{"compound": "HgS₃Zn₂", "system": "slab cut parallel to the (112̄0) plane, about 8 Å thick (on the ordered crystal's own axes)", "method": "HSE06", "ionization potential [eV]": 6.5}
{"compound": "LaScTiRuO6", "space_group": "R3", "method": "MACE-MPA-0 (machine-learned potential)", "ΔEf [eV per atom]": -2.8}